When C (R-3m) is calculated with rev-vdW-DF2, the unit cell dimension a is 2.465 angstrom, the lattice constant c is 20.43 angstrom, the D_calc is 2.226 g cm⁻³, the average nearest-neighbor distance is 1.423 angstrom and the average layer spacing d_avg is 3.406 angstrom. Experiment gives C (phase not stated) a density of 3.5 g/cm³ (293 K, higher of two allotrope values). When Ta_V in VCoNiSi3 (vanadium cobalt nickel silicide) (R3m) (1 out of 4) is calculated with PBEsol, the unit cell dimension a is 3.800 angstrom, the lattice constant c is 18.89 angstrom, the mean dopant-site bond length (CN = 4) is 2.376 angstrom and the change in cell volume per atom is 1.796 %. We ran PBE on Cd_Ga in CuAu-ordered GaInSb2 (12.5% Cd-doped) and found that its unit cell dimension a is 4.560 angstrom, its lattice constant c is 6.448 angstrom, its mean dopant-site bond length (CN = 4) is 2.833 angstrom and its change in cell volume per atom is 0.908 %. We ran PBEsol on a (11-20) slab of AlAs (aluminum arsenide) (~9 Å thick) and found that its unit cell dimension a is 5.955 angstrom, its lattice constant b is 6.483 angstrom, its average nearest-neighbor distance is 2.539 angstrom and its height difference Δz between the highest and lowest atoms is 8.133 angstrom. When Cd_In in CuInSe2 (copper indium selenide) (P3m1) (11.1% Cd-doped, at a (0001) biaxial strain of +1% (ordered structure's axes)) is calculated with PBEsol, the unit cell dimension a is 4.108 angstrom, the lattice constant c is 6.688 angstrom, the mean dopant-site bond length (CN = 4) is 2.659 angstrom and the change in cell volume per atom is 0.111 %. When Li_Pb (site 3 of 3) in Pb3ZrTi2O9 (lead zirconium titanium oxide) (P4mm) (1 out of 6) is calculated with PBE, the unit cell dimension a is 3.879 angstrom, the lattice constant c is 14.20 angstrom, the mean dopant-site bond length (CN = 4) is 2.049 angstrom and the change in cell volume per atom is -1.089 %. We ran PBEsol on In2AsSb (P3m1) and found that its unit cell dimension a is 4.435 angstrom, its lattice constant c is 7.302 angstrom, its D_calc is 5.690 g cm⁻³, its average nearest-neighbor distance is 2.681 angstrom and its min. internuclear distance is 2.638 angstrom. When Ta substituting for Zr in cubic BaZrO3 (Pm-3m) (1 in 7) is calculated with LDA, the unit cell dimension a is 4.146 angstrom, the mean dopant-site bond length (CN = 6) is 2.002 angstrom and the change in cell volume per atom is -1.064 %.